Simulation summary

## CdSn3O4 (P4mm)
r2SCAN+D3(BJ) results
calculated Eg (direct): 1.384 eV

## Pb4S3Se (Imm2)
PBE0@PBE results
calculated Eg (direct): 2.021 eV